First-principles data

Compound  Space group  Theory  Result
NdMgNi4H4  Pmn2_1  r²SCAN  net moment without 4f moments 0.00 μB per formula unit
C21H48N3NaZn  P1  r2SCAN+rVV10 shifted to the HSE06 gap  refractive index at 589 nm (at 40° from a) 1.60; refractive index at 589 nm (at 51° from a) 1.61; refractive index at 589 nm (at 50° from c) 1.65